Calculated properties

WC run on tetragonal Al2AsP in P-4m2 (remark: doubtful: it includes the strain energy of another functional's geometry) finished: energy of mixing from AlAs and AlP in the F-43m structure = 6.808 meV/atom